Relaxed structures from a DFT study of W at the Σ17 (410)[001] symmetric tilt grain boundary in fcc Cu

They can include metastable forms and reference structures, such as a clean host or a free molecule. Learned potentials proposed many of the starting structures, and made any amorphous part.

A periodic cell (Cu161W), relaxed in r2SCAN with the first 27 atoms held:
162
Lattice="5.3635 -7.3714 0 5.3635 7.3714 0 0 0 23.923" pbc="T T T"
Cu 3.576 -4.219 0
Cu 7.151 -4.219 0
Cu 1.788 -2.368 0
Cu 5.363 -2.368 0
Cu 8.939 -2.368 0
Cu 3.576 -0.563 0
Cu 7.151 -0.563 0
Cu 5.363 3.152 0
Cu 5.363 6.808 0
Cu 5.363 -5.794 1.153
Cu 3.576 1.577 1.153
Cu 7.151 1.577 1.153
Cu 1.788 -0.205 1.53
Cu 5.363 -0.205 1.53
Cu 8.939 -0.205 1.53
Cu 3.576 -2.046 1.851
Cu 7.151 -2.046 1.851
Cu 5.363 5.325 1.851
Cu 3.576 -2.046 22.072
Cu 7.151 -2.046 22.072
Cu 5.363 5.325 22.072
Cu 1.788 -0.205 22.393
Cu 5.363 -0.205 22.393
Cu 8.939 -0.205 22.393
Cu 5.363 -5.794 22.77
Cu 3.576 1.577 22.77
Cu 7.151 1.577 22.77
Cu 5.364 -3.661 2.192
Cu 3.576 3.711 2.188
Cu 7.151 3.711 2.188
Cu 1.79 2.008 2.732
Cu 5.364 2.009 2.732
Cu 8.938 2.009 2.732
Cu 5.365 -7.174 3.201
Cu 3.574 0.19 3.201
Cu 7.156 0.191 3.201
Cu 1.791 -1.548 3.607
Cu 5.366 -1.549 3.601
Cu 8.941 -1.548 3.607
Cu 3.572 -3.249 4.018
Cu 7.158 -3.25 4.018
Cu 5.366 4.124 4.019
Cu 5.365 -4.962 4.43
Cu 3.583 2.404 4.43
Cu 7.15 2.405 4.431
Cu 5.367 0.641 4.878
Cu 1.794 0.656 4.888
Cu 8.941 0.655 4.888
Cu 5.368 6.284 5.342
Cu 3.581 -1.098 5.35
Cu 7.157 -1.098 5.352
Cu 5.369 -2.816 5.75
Cu 3.586 4.551 5.766
Cu 7.153 4.551 5.768
Cu 3.57 -4.544 6.169
Cu 7.169 -4.544 6.17
Cu 5.369 2.817 6.17
Cu 5.372 -6.264 6.599
Cu 3.595 1.092 6.598
Cu 7.144 1.092 6.597
Cu 5.371 -0.667 7.075
Cu 1.795 -0.642 7.053
Cu 8.949 -0.641 7.054
Cu 3.576 -2.406 7.516
Cu 7.168 -2.404 7.515
Cu 5.369 4.979 7.498
Cu 5.374 -4.103 7.885
Cu 3.613 3.256 7.925
Cu 7.129 3.255 7.924
Cu 5.37 1.533 8.345
Cu 1.824 1.563 8.337
Cu 8.918 1.562 8.334
Cu 3.584 -0.209 8.756
Cu 7.161 -0.211 8.754
Cu 5.373 7.215 8.755
Cu 1.761 -1.965 9.197
Cu 8.985 -1.968 9.202
Cu 5.372 -2.057 9.256
Cu 3.476 -3.676 9.754
Cu 7.267 -3.678 9.756
Cu 5.374 3.667 9.77
W 5.372 -5.26 10.145
Cu 3.614 2.019 10.11
Cu 7.132 2.017 10.108
Cu 5.374 0.173 10.427
Cu 8.945 0.206 10.449
Cu 1.8 0.207 10.453
Cu 3.56 -1.58 10.818
Cu 7.184 -1.58 10.817
Cu 5.376 5.791 10.828
Cu 5.373 -3.191 11.946
Cu 5.37 -6.843 12.028
Cu 3.603 0.545 11.974
Cu 7.147 0.545 11.975
Cu 1.843 2.372 11.99
Cu 5.374 2.353 11.975
Cu 8.902 2.373 11.988
Cu 3.615 4.221 11.998
Cu 7.129 4.221 12.004
Cu 3.6 -1.596 13.128
Cu 7.148 -1.597 13.127
Cu 5.37 5.765 13.144
Cu 1.814 0.19 13.505
Cu 5.374 0.181 13.512
Cu 8.93 0.193 13.51
Cu 5.372 -5.312 13.822
Cu 3.597 2.024 13.84
Cu 7.145 2.027 13.839
Cu 3.569 -3.721 14.191
Cu 7.175 -3.722 14.193
Cu 5.369 3.641 14.182
Cu 1.8 -2.013 14.707
Cu 5.372 -2.026 14.72
Cu 8.943 -2.011 14.71
Cu 3.586 -0.205 15.184
Cu 7.154 -0.205 15.185
Cu 5.373 7.178 15.166
Cu 1.795 1.539 15.587
Cu 5.37 1.53 15.601
Cu 8.946 1.541 15.588
Cu 5.371 -4.136 16.004
Cu 3.59 3.244 16.003
Cu 7.152 3.244 16.003
Cu 3.579 -2.414 16.416
Cu 7.16 -2.413 16.417
Cu 5.371 4.964 16.411
Cu 1.793 -0.66 16.867
Cu 5.368 -0.661 16.873
Cu 8.946 -0.658 16.866
Cu 5.369 -6.286 17.323
Cu 3.578 1.091 17.329
Cu 7.159 1.091 17.329
Cu 3.578 -4.556 17.751
Cu 7.159 -4.555 17.752
Cu 5.369 2.815 17.753
Cu 5.367 -2.835 18.156
Cu 3.581 4.541 18.158
Cu 7.154 4.54 18.159
Cu 3.58 -1.102 18.579
Cu 7.155 -1.101 18.579
Cu 5.367 6.269 18.577
Cu 1.789 0.644 19.036
Cu 5.367 0.645 19.04
Cu 8.943 0.644 19.036
Cu 5.365 -4.975 19.492
Cu 3.579 2.399 19.498
Cu 7.153 2.399 19.499
Cu 3.577 -3.254 19.905
Cu 7.152 -3.254 19.904
Cu 5.365 4.117 19.904
Cu 1.788 -1.552 20.314
Cu 5.365 -1.556 20.315
Cu 8.941 -1.553 20.314
Cu 5.364 -7.183 20.724
Cu 3.577 0.189 20.723
Cu 7.152 0.188 20.723
Cu 1.788 2.005 21.19
Cu 5.364 2.006 21.193
Cu 8.94 2.004 21.191
Cu 5.364 -3.662 21.732
Cu 3.575 3.711 21.733
Cu 7.152 3.711 21.733

A periodic cell (Cu161W), relaxed in r2SCAN with the first 27 atoms held:
162
Lattice="5.3635 -7.3714 0 5.3635 7.3714 0 0 0 23.923" pbc="T T T"
Cu 3.576 -4.219 0
Cu 7.151 -4.219 0
Cu 1.788 -2.368 0
Cu 5.363 -2.368 0
Cu 8.939 -2.368 0
Cu 3.576 -0.563 0
Cu 7.151 -0.563 0
Cu 5.363 3.152 0
Cu 5.363 6.808 0
Cu 5.363 -5.794 1.153
Cu 3.576 1.577 1.153
Cu 7.151 1.577 1.153
Cu 1.788 -0.205 1.53
Cu 5.363 -0.205 1.53
Cu 8.939 -0.205 1.53
Cu 3.576 -2.046 1.851
Cu 7.151 -2.046 1.851
Cu 5.363 5.325 1.851
Cu 3.576 -2.046 22.072
Cu 7.151 -2.046 22.072
Cu 5.363 5.325 22.072
Cu 1.788 -0.205 22.393
Cu 5.363 -0.205 22.393
Cu 8.939 -0.205 22.393
Cu 5.363 -5.794 22.77
Cu 3.576 1.577 22.77
Cu 7.151 1.577 22.77
Cu 5.364 -3.661 2.186
Cu 3.576 3.711 2.19
Cu 7.151 3.711 2.189
Cu 1.787 2.007 2.729
Cu 5.364 2.008 2.726
Cu 8.941 2.007 2.729
Cu 5.365 -7.181 3.2
Cu 3.574 0.189 3.199
Cu 7.153 0.189 3.199
Cu 1.786 -1.553 3.604
Cu 5.366 -1.553 3.599
Cu 8.945 -1.553 3.604
Cu 3.577 -3.252 4.014
Cu 7.154 -3.253 4.014
Cu 5.365 4.118 4.018
Cu 5.365 -4.973 4.423
Cu 3.577 2.402 4.421
Cu 7.154 2.402 4.42
Cu 1.789 0.647 4.885
Cu 5.366 0.648 4.875
Cu 8.942 0.648 4.883
Cu 3.572 -1.105 5.337
Cu 7.164 -1.104 5.337
Cu 5.367 6.27 5.343
Cu 5.368 -2.831 5.746
Cu 3.581 4.544 5.763
Cu 7.156 4.543 5.762
Cu 7.157 -4.55 6.162
Cu 3.58 -4.55 6.162
Cu 5.37 2.82 6.164
Cu 5.368 -6.283 6.598
Cu 3.581 1.094 6.586
Cu 7.156 1.094 6.585
Cu 5.37 -0.674 7.016
Cu 1.791 -0.655 7.058
Cu 8.951 -0.655 7.058
Cu 3.584 -2.415 7.503
Cu 7.158 -2.416 7.503
Cu 5.372 4.969 7.51
Cu 5.371 -4.116 7.897
Cu 3.585 3.245 7.911
Cu 7.158 3.245 7.912
Cu 5.371 1.523 8.309
Cu 1.799 1.554 8.313
Cu 8.941 1.553 8.314
Cu 3.616 -0.211 8.711
Cu 7.126 -0.211 8.711
Cu 5.372 7.175 8.779
Cu 1.81 -2.02 9.209
Cu 5.374 -2.02 9.205
Cu 8.935 -2.02 9.206
Cu 3.575 -3.712 9.75
Cu 7.17 -3.712 9.75
Cu 5.371 3.61 9.691
Cu 5.373 -5.297 10.068
Cu 3.595 2.042 10.09
Cu 7.149 2.042 10.09
Cu 1.866 0.204 10.362
Cu 5.373 0.204 10.415
Cu 8.879 0.203 10.361
Cu 3.605 -1.581 10.804
Cu 7.145 -1.581 10.805
Cu 5.37 5.686 10.782
W 5.373 -6.9 11.961
Cu 5.375 -3.153 11.986
Cu 3.592 0.565 11.958
Cu 7.154 0.565 11.958
Cu 1.797 2.365 11.957
Cu 5.373 2.384 11.96
Cu 8.951 2.367 11.958
Cu 3.559 4.207 11.965
Cu 7.187 4.209 11.955
Cu 3.597 -1.578 13.121
Cu 7.151 -1.576 13.121
Cu 5.378 5.687 13.136
Cu 5.373 0.204 13.503
Cu 1.867 0.211 13.559
Cu 8.879 0.214 13.556
Cu 3.597 2.04 13.828
Cu 7.148 2.043 13.827
Cu 5.376 -5.29 13.851
Cu 3.571 -3.713 14.173
Cu 7.177 -3.711 14.172
Cu 5.371 3.613 14.229
Cu 1.808 -2.017 14.717
Cu 5.373 -2.022 14.712
Cu 8.941 -2.014 14.715
Cu 5.372 7.177 15.138
Cu 3.617 -0.209 15.212
Cu 7.128 -0.207 15.21
Cu 5.371 1.524 15.611
Cu 1.802 1.555 15.612
Cu 8.944 1.555 15.611
Cu 5.372 -4.115 16.025
Cu 3.587 3.246 16.007
Cu 7.157 3.244 16.007
Cu 3.584 -2.415 16.418
Cu 7.159 -2.413 16.417
Cu 5.372 4.971 16.413
Cu 1.79 -0.654 16.866
Cu 5.371 -0.671 16.904
Cu 8.953 -0.653 16.864
Cu 5.371 -6.285 17.324
Cu 3.583 1.096 17.337
Cu 7.156 1.095 17.336
Cu 3.581 -4.55 17.761
Cu 7.159 -4.548 17.761
Cu 5.37 2.821 17.758
Cu 5.369 -2.829 18.175
Cu 3.583 4.544 18.157
Cu 7.156 4.543 18.158
Cu 3.572 -1.102 18.585
Cu 7.165 -1.102 18.585
Cu 5.369 6.272 18.58
Cu 1.792 0.647 19.039
Cu 5.366 0.648 19.046
Cu 8.943 0.647 19.038
Cu 5.367 -4.974 19.499
Cu 3.578 2.404 19.502
Cu 7.154 2.402 19.502
Cu 3.577 -3.251 19.909
Cu 7.155 -3.25 19.909
Cu 5.366 4.12 19.904
Cu 1.786 -1.552 20.317
Cu 5.366 -1.55 20.322
Cu 8.945 -1.552 20.317
Cu 5.365 -7.181 20.723
Cu 3.577 0.19 20.724
Cu 7.154 0.189 20.724
Cu 1.788 2.008 21.195
Cu 5.365 2.008 21.194
Cu 8.94 2.007 21.194
Cu 5.363 -3.661 21.735
Cu 3.577 3.712 21.733
Cu 7.151 3.712 21.733

A slab (Cu161W), relaxed in r2SCAN with the first 27 atoms held:
162
Lattice="5.3635 -7.3714 0 5.3635 7.3714 0 0 0 35.94" pbc="T T F"
Cu 3.577 -2.036 16.774
Cu 7.152 -2.036 16.774
Cu 5.364 5.335 16.774
Cu 1.789 -0.191 17.088
Cu 5.364 -0.191 17.088
Cu 8.94 -0.191 17.088
Cu 5.364 -5.777 17.466
Cu 3.577 1.594 17.466
Cu 7.152 1.594 17.466
Cu 3.577 -4.198 18.611
Cu 7.152 -4.198 18.611
Cu 1.789 -2.352 18.621
Cu 5.364 -2.352 18.621
Cu 8.94 -2.352 18.621
Cu 3.577 -0.542 18.62
Cu 7.152 -0.542 18.62
Cu 5.364 3.173 18.611
Cu 5.364 6.829 18.62
Cu 5.364 -5.769 19.77
Cu 3.577 1.602 19.77
Cu 7.152 1.602 19.77
Cu 1.789 -0.186 20.148
Cu 5.364 -0.186 20.148
Cu 8.94 -0.186 20.148
Cu 3.577 -2.028 20.471
Cu 7.152 -2.028 20.471
Cu 5.364 5.343 20.471
Cu 5.373 -6.636 6.337
Cu 3.641 0.708 6.452
Cu 7.105 0.701 6.451
Cu 1.863 2.427 6.763
Cu 5.376 2.429 6.835
Cu 8.881 2.421 6.762
Cu 5.371 -3.218 7.155
Cu 3.613 4.16 7.242
Cu 7.136 4.158 7.244
Cu 3.589 -1.519 7.606
Cu 7.156 -1.523 7.607
Cu 5.376 5.882 7.608
Cu 1.821 0.182 7.984
Cu 5.373 0.189 8.038
Cu 8.928 0.177 7.982
W 5.372 -5.388 8.432
Cu 3.597 1.987 8.509
Cu 7.151 1.982 8.51
Cu 3.561 -3.62 8.921
Cu 7.182 -3.62 8.922
Cu 5.375 3.741 8.938
Cu 1.789 -1.898 9.368
Cu 5.373 -1.924 9.351
Cu 8.96 -1.9 9.368
Cu 3.59 -0.197 9.797
Cu 7.156 -0.198 9.798
Cu 5.376 7.182 9.812
Cu 1.825 1.54 10.237
Cu 5.371 1.535 10.239
Cu 8.923 1.537 10.238
Cu 5.374 -4.086 10.687
Cu 3.594 3.278 10.674
Cu 7.151 3.277 10.674
Cu 3.583 -2.368 11.108
Cu 7.163 -2.366 11.108
Cu 5.372 4.998 11.117
Cu 1.799 -0.634 11.542
Cu 5.371 -0.638 11.535
Cu 8.948 -0.632 11.542
Cu 5.372 -6.262 11.982
Cu 3.59 1.103 11.994
Cu 7.149 1.103 11.993
Cu 3.579 -4.536 12.42
Cu 7.163 -4.537 12.42
Cu 5.37 2.825 12.424
Cu 3.584 4.562 12.843
Cu 7.157 4.561 12.842
Cu 5.37 -2.803 12.853
Cu 3.58 -1.077 13.27
Cu 7.159 -1.077 13.267
Cu 5.369 6.297 13.27
Cu 1.791 0.666 13.715
Cu 5.368 0.657 13.724
Cu 8.945 0.667 13.713
Cu 5.367 -4.957 14.168
Cu 3.581 2.415 14.172
Cu 7.154 2.415 14.172
Cu 3.577 -3.238 14.59
Cu 7.156 -3.237 14.588
Cu 5.367 4.134 14.589
Cu 1.791 -1.536 15.008
Cu 5.367 -1.535 15.012
Cu 8.942 -1.536 15.007
Cu 5.365 -7.163 15.416
Cu 3.575 0.207 15.416
Cu 7.158 0.207 15.416
Cu 1.791 2.02 15.879
Cu 5.365 2.018 15.877
Cu 8.941 2.02 15.879
Cu 5.366 -3.649 16.419
Cu 3.577 3.723 16.423
Cu 7.152 3.723 16.424
Cu 5.364 -3.642 20.822
Cu 3.576 3.73 20.82
Cu 7.153 3.73 20.82
Cu 1.789 2.025 21.355
Cu 5.365 2.025 21.355
Cu 8.941 2.025 21.355
Cu 5.365 -7.159 21.818
Cu 3.577 0.213 21.819
Cu 7.153 0.213 21.819
Cu 1.789 -1.532 22.236
Cu 5.365 -1.532 22.236
Cu 8.941 -1.532 22.236
Cu 3.576 -3.233 22.648
Cu 7.153 -3.234 22.648
Cu 5.365 4.138 22.648
Cu 5.365 -4.952 23.063
Cu 3.578 2.421 23.062
Cu 7.153 2.421 23.062
Cu 1.791 0.673 23.514
Cu 5.367 0.673 23.512
Cu 8.942 0.673 23.514
Cu 3.58 -1.072 23.967
Cu 7.156 -1.072 23.966
Cu 5.367 6.299 23.967
Cu 5.369 -2.806 24.402
Cu 3.581 4.566 24.403
Cu 7.156 4.566 24.403
Cu 3.582 -4.526 24.814
Cu 7.158 -4.526 24.814
Cu 5.37 2.845 24.814
Cu 5.37 -6.254 25.242
Cu 3.583 1.118 25.241
Cu 7.158 1.118 25.241
Cu 1.795 -0.626 25.691
Cu 5.37 -0.625 25.689
Cu 8.946 -0.626 25.691
Cu 3.583 -2.362 26.139
Cu 7.159 -2.362 26.139
Cu 5.37 5.009 26.139
Cu 5.371 -4.08 26.572
Cu 3.583 3.291 26.572
Cu 7.159 3.291 26.572
Cu 1.794 1.573 26.979
Cu 5.37 1.573 26.98
Cu 8.946 1.573 26.979
Cu 3.583 -0.178 27.395
Cu 7.158 -0.178 27.396
Cu 5.37 7.193 27.396
Cu 1.794 -1.972 27.902
Cu 5.37 -1.971 27.901
Cu 8.946 -1.972 27.902
Cu 3.583 -3.68 28.321
Cu 7.158 -3.68 28.321
Cu 5.37 3.691 28.322
Cu 5.37 -5.405 28.677
Cu 3.582 1.967 28.677
Cu 7.158 1.967 28.677
Cu 1.794 0.253 29.066
Cu 5.37 0.253 29.066
Cu 8.946 0.253 29.066
Cu 3.582 -1.433 29.453
Cu 7.158 -1.433 29.454
Cu 5.37 5.939 29.454

A slab (Cu161W), relaxed in r2SCAN with the first 27 atoms held:
162
Lattice="5.3635 -7.3714 0 5.3635 7.3714 0 0 0 35.94" pbc="T T F"
Cu 3.577 -2.036 16.774
Cu 7.152 -2.036 16.774
Cu 5.364 5.335 16.774
Cu 1.789 -0.191 17.088
Cu 5.364 -0.191 17.088
Cu 8.94 -0.191 17.088
Cu 5.364 -5.777 17.466
Cu 3.577 1.594 17.466
Cu 7.152 1.594 17.466
Cu 3.577 -4.198 18.611
Cu 7.152 -4.198 18.611
Cu 1.789 -2.352 18.621
Cu 5.364 -2.352 18.621
Cu 8.94 -2.352 18.621
Cu 3.577 -0.542 18.62
Cu 7.152 -0.542 18.62
Cu 5.364 3.173 18.611
Cu 5.364 6.829 18.62
Cu 5.364 -5.769 19.77
Cu 3.577 1.602 19.77
Cu 7.152 1.602 19.77
Cu 1.789 -0.186 20.148
Cu 5.364 -0.186 20.148
Cu 8.94 -0.186 20.148
Cu 3.577 -2.028 20.471
Cu 7.152 -2.028 20.471
Cu 5.364 5.343 20.471
Cu 5.376 -6.623 6.446
Cu 3.561 0.757 6.425
Cu 7.184 0.756 6.428
Cu 1.809 2.412 6.83
Cu 5.372 2.433 6.812
Cu 8.94 2.411 6.833
Cu 5.374 -3.254 7.166
Cu 3.61 4.133 7.229
Cu 7.137 4.132 7.231
Cu 3.546 -1.503 7.549
Cu 7.203 -1.501 7.549
Cu 5.376 5.875 7.591
Cu 5.371 0.207 7.939
Cu 1.792 0.208 8.012
Cu 8.958 0.211 8.014
Cu 5.377 -5.382 8.51
Cu 3.604 1.972 8.506
Cu 7.142 1.974 8.507
Cu 3.552 -3.66 8.919
Cu 7.197 -3.659 8.917
Cu 5.372 3.735 8.933
Cu 1.787 -1.906 9.346
W 5.374 -1.912 9.309
Cu 8.961 -1.904 9.345
Cu 3.56 -0.164 9.797
Cu 7.186 -0.165 9.796
Cu 5.375 7.189 9.799
Cu 1.789 1.549 10.236
Cu 5.372 1.524 10.228
Cu 8.957 1.548 10.235
Cu 5.375 -4.107 10.681
Cu 3.599 3.263 10.668
Cu 7.146 3.264 10.668
Cu 3.554 -2.366 11.109
Cu 7.193 -2.366 11.109
Cu 5.371 5.006 11.104
Cu 1.786 -0.627 11.542
Cu 8.956 -0.627 11.541
Cu 5.374 -0.624 11.561
Cu 5.37 -6.272 11.995
Cu 3.582 1.103 11.991
Cu 7.161 1.106 11.991
Cu 3.579 -4.539 12.418
Cu 7.165 -4.541 12.419
Cu 5.37 2.825 12.416
Cu 5.372 -2.811 12.833
Cu 3.594 4.557 12.847
Cu 7.144 4.557 12.846
Cu 3.578 -1.079 13.275
Cu 7.162 -1.078 13.276
Cu 5.368 6.288 13.276
Cu 1.791 0.666 13.716
Cu 5.368 0.671 13.732
Cu 8.946 0.667 13.718
Cu 5.368 -4.954 14.171
Cu 3.58 2.413 14.173
Cu 7.156 2.412 14.17
Cu 3.578 -3.238 14.585
Cu 7.155 -3.238 14.587
Cu 5.367 4.125 14.6
Cu 1.789 -1.535 15.005
Cu 5.366 -1.538 15.005
Cu 8.944 -1.535 15.006
Cu 5.367 -7.161 15.417
Cu 3.576 0.208 15.417
Cu 7.156 0.208 15.417
Cu 1.79 2.018 15.88
Cu 5.365 2.024 15.888
Cu 8.941 2.02 15.881
Cu 5.365 -3.647 16.419
Cu 3.572 3.723 16.42
Cu 7.158 3.723 16.421
Cu 5.364 -3.642 20.819
Cu 3.577 3.729 20.822
Cu 7.152 3.73 20.821
Cu 1.79 2.024 21.355
Cu 5.365 2.026 21.355
Cu 8.94 2.024 21.355
Cu 5.365 -7.159 21.818
Cu 3.577 0.213 21.82
Cu 7.153 0.213 21.819
Cu 1.79 -1.532 22.237
Cu 5.365 -1.531 22.235
Cu 8.94 -1.532 22.237
Cu 3.577 -3.234 22.647
Cu 7.152 -3.234 22.647
Cu 5.365 4.138 22.649
Cu 5.366 -4.951 23.062
Cu 3.577 2.42 23.064
Cu 7.154 2.42 23.064
Cu 1.791 0.673 23.515
Cu 5.367 0.674 23.514
Cu 8.943 0.673 23.515
Cu 3.58 -1.073 23.967
Cu 7.155 -1.072 23.967
Cu 5.368 6.299 23.966
Cu 5.369 -2.805 24.402
Cu 3.581 4.566 24.403
Cu 7.157 4.566 24.402
Cu 3.583 -4.525 24.815
Cu 7.157 -4.525 24.815
Cu 5.37 2.846 24.815
Cu 5.37 -6.253 25.243
Cu 3.583 1.118 25.242
Cu 7.158 1.118 25.243
Cu 1.795 -0.626 25.691
Cu 5.371 -0.624 25.691
Cu 8.946 -0.625 25.691
Cu 3.583 -2.361 26.14
Cu 7.159 -2.361 26.14
Cu 5.371 5.01 26.139
Cu 5.371 -4.079 26.572
Cu 3.583 3.291 26.572
Cu 7.159 3.291 26.572
Cu 1.795 1.574 26.98
Cu 5.37 1.573 26.98
Cu 8.946 1.574 26.98
Cu 3.582 -0.178 27.397
Cu 7.159 -0.178 27.397
Cu 5.37 7.193 27.397
Cu 1.794 -1.971 27.902
Cu 5.37 -1.971 27.902
Cu 8.946 -1.971 27.902
Cu 3.582 -3.68 28.322
Cu 7.159 -3.68 28.322
Cu 5.371 3.692 28.321
Cu 5.37 -5.403 28.677
Cu 3.583 1.968 28.678
Cu 7.158 1.967 28.678
Cu 1.795 0.254 29.067
Cu 5.371 0.253 29.066
Cu 8.947 0.254 29.067
Cu 3.582 -1.432 29.455
Cu 7.158 -1.433 29.455
Cu 5.37 5.939 29.456

A slab (Cu161W), relaxed in r2SCAN with the first 27 atoms held:
162
Lattice="5.3635 -7.3714 0 5.3635 7.3714 0 0 0 35.94" pbc="T T F"
Cu 3.577 -2.036 16.774
Cu 7.152 -2.036 16.774
Cu 5.364 5.335 16.774
Cu 1.789 -0.191 17.088
Cu 5.364 -0.191 17.088
Cu 8.94 -0.191 17.088
Cu 5.364 -5.777 17.466
Cu 3.577 1.594 17.466
Cu 7.152 1.594 17.466
Cu 3.577 -4.198 18.611
Cu 7.152 -4.198 18.611
Cu 1.789 -2.352 18.621
Cu 5.364 -2.352 18.621
Cu 8.94 -2.352 18.621
Cu 3.577 -0.542 18.62
Cu 7.152 -0.542 18.62
Cu 5.364 3.173 18.611
Cu 5.364 6.829 18.62
Cu 5.364 -5.769 19.77
Cu 3.577 1.602 19.77
Cu 7.152 1.602 19.77
Cu 1.789 -0.186 20.148
Cu 5.364 -0.186 20.148
Cu 8.94 -0.186 20.148
Cu 3.577 -2.028 20.471
Cu 7.152 -2.028 20.471
Cu 5.364 5.343 20.471
Cu 5.344 -6.692 6.44
Cu 3.615 0.681 6.441
Cu 7.16 0.767 6.422
Cu 1.796 2.383 6.763
Cu 5.376 2.404 6.833
Cu 8.946 2.401 6.835
Cu 5.34 -3.232 7.173
Cu 3.616 4.143 7.171
Cu 7.163 4.13 7.227
Cu 7.16 -1.495 7.52
Cu 3.574 -1.515 7.601
Cu 5.386 5.856 7.601
Cu 1.799 0.176 7.987
Cu 5.391 0.185 8.014
Cu 8.931 0.183 8.014
Cu 5.361 -5.427 8.495
Cu 3.599 1.948 8.493
Cu 7.16 1.975 8.508
Cu 3.584 -3.648 8.924
W 7.162 -3.626 8.886
Cu 5.374 3.726 8.923
Cu 1.8 -1.923 9.36
Cu 5.343 -1.891 9.355
Cu 8.976 -1.892 9.357
Cu 3.57 -0.19 9.798
Cu 7.159 -0.206 9.789
Cu 5.388 7.179 9.797
Cu 1.799 1.522 10.239
Cu 5.378 1.52 10.231
Cu 8.941 1.521 10.231
Cu 5.343 -4.103 10.679
Cu 3.616 3.267 10.68
Cu 7.158 3.259 10.666
Cu 3.573 -2.371 11.107
Cu 7.161 -2.359 11.128
Cu 5.382 5.001 11.106
Cu 1.795 -0.645 11.547
Cu 5.367 -0.639 11.545
Cu 8.951 -0.636 11.544
Cu 5.369 -6.274 11.984
Cu 3.585 1.095 11.985
Cu 7.157 1.09 11.984
Cu 3.57 -4.547 12.422
Cu 7.16 -4.543 12.409
Cu 5.381 2.824 12.423
Cu 5.365 -2.813 12.845
Cu 7.157 4.548 12.842
Cu 3.587 4.558 12.845
Cu 3.578 -1.082 13.272
Cu 7.156 -1.076 13.286
Cu 5.373 6.29 13.273
Cu 1.792 0.664 13.714
Cu 5.366 0.662 13.714
Cu 8.945 0.661 13.713
Cu 5.368 -4.961 14.165
Cu 3.578 2.411 14.167
Cu 7.155 2.403 14.182
Cu 3.577 -3.241 14.588
Cu 7.153 -3.242 14.586
Cu 5.368 4.131 14.589
Cu 1.791 -1.54 15.007
Cu 5.363 -1.538 15.007
Cu 8.944 -1.538 15.006
Cu 5.366 -7.165 15.416
Cu 3.577 0.206 15.417
Cu 7.154 0.208 15.422
Cu 1.789 2.019 15.878
Cu 5.362 2.016 15.878
Cu 8.946 2.016 15.879
Cu 5.364 -3.649 16.418
Cu 3.578 3.722 16.418
Cu 7.152 3.722 16.42
Cu 5.365 -3.642 20.822
Cu 3.576 3.73 20.821
Cu 7.152 3.729 20.819
Cu 1.789 2.025 21.355
Cu 5.364 2.025 21.355
Cu 8.941 2.025 21.354
Cu 5.364 -7.158 21.819
Cu 3.577 0.213 21.819
Cu 7.153 0.213 21.817
Cu 1.789 -1.533 22.235
Cu 5.365 -1.532 22.235
Cu 8.94 -1.532 22.235
Cu 3.576 -3.234 22.648
Cu 7.152 -3.234 22.648
Cu 5.365 4.137 22.648
Cu 5.365 -4.951 23.063
Cu 3.578 2.42 23.063
Cu 7.153 2.421 23.063
Cu 1.791 0.673 23.512
Cu 5.367 0.673 23.513
Cu 8.941 0.673 23.513
Cu 3.58 -1.073 23.966
Cu 7.155 -1.072 23.966
Cu 5.367 6.298 23.966
Cu 5.368 -2.804 24.402
Cu 3.581 4.567 24.402
Cu 7.157 4.567 24.403
Cu 3.582 -4.526 24.815
Cu 7.157 -4.526 24.815
Cu 5.37 2.846 24.815
Cu 5.37 -6.253 25.241
Cu 3.582 1.118 25.241
Cu 7.158 1.118 25.242
Cu 1.794 -0.625 25.69
Cu 5.37 -0.625 25.691
Cu 8.946 -0.625 25.69
Cu 3.583 -2.361 26.14
Cu 7.158 -2.361 26.139
Cu 5.37 5.01 26.14
Cu 5.371 -4.08 26.572
Cu 3.583 3.292 26.572
Cu 7.158 3.292 26.572
Cu 1.794 1.573 26.98
Cu 5.37 1.574 26.98
Cu 8.946 1.574 26.98
Cu 3.582 -0.178 27.396
Cu 7.158 -0.178 27.396
Cu 5.37 7.193 27.396
Cu 1.794 -1.971 27.901
Cu 5.37 -1.97 27.902
Cu 8.945 -1.971 27.902
Cu 3.583 -3.679 28.321
Cu 7.158 -3.679 28.321
Cu 5.37 3.692 28.321
Cu 5.37 -5.404 28.677
Cu 3.581 1.968 28.677
Cu 7.157 1.968 28.677
Cu 1.795 0.253 29.066
Cu 5.37 0.254 29.066
Cu 8.946 0.254 29.066
Cu 3.582 -1.433 29.454
Cu 7.158 -1.432 29.455
Cu 5.37 5.939 29.454
